Calculated properties

## KCs3O (10-13) surface in P63/mmc
r2SCAN results
surface energy σ: 0.01 J m-2